Computed values

Formula & Symmetry & Method & States at the Fermi level [per eV per atom] \\
\hline
Au1 C1 La2 Rh1 & P4/mmm, No. 123 & DFT (r2SCAN) & 0.41 \\
Ir4 Mo1 Rh1 & Cmmm, No. 65 & DFT (r2SCAN) & 0.64 \\